## LaAgIn2 in Cmcm, (010) surface, ending in La over 2 In
r2SCAN meta-GGA results
La surface-atom displacement along the outward normal, referenced to the slab center: -0.12 Å

## wurtzite gallium mononitride in P6₃mc, no. 186, complex formed by nitrogen-site sulfur and gallium-site zinc (S_{N}–Zn_{Ga})
r2SCAN meta-GGA results
ΔE relative to the closest pair (lowest found, q = 0, d = 3.23 Å): 0.33 eV
ΔE relative to the closest pair (lowest found, q = 0, d = 3.73 Å): 0.44 eV
ΔE relative to the closest pair (lowest found, q = 0, d = 3.74 Å): 0.45 eV
ΔE relative to the closest pair (lowest found, q = 0, d = 4.54 Å): 0.49 eV

## Mg(NH3)2Cl2 in C2/m, Mn on Mg's site
r2SCAN+rVV10 with HSE06 band edges results
remark: The perfect crystal gains by a distortion that a defect or a carrier set off in another calculation, so it is probably unstable at 0 K, and these numbers are for the undistorted form
300 K emission peak width (FWHM) for capture of a CBM electron by the +1 charge state: 0.66 eV

## 2H-MoS2 in P63/mmc, Mn on Mo's site
r2SCAN+rVV10 with HSE06 band edges results
E_ZPL (hole capture, initial charge -1): 0.83 eV
d_FC (hole capture, initial charge state -1): 0.08 eV
PL peak position for radiative hole capture by the -1 charge state: 0.75 eV
full width at half maximum of the emission band at 300 K for hole capture at charge -1: 0.15 eV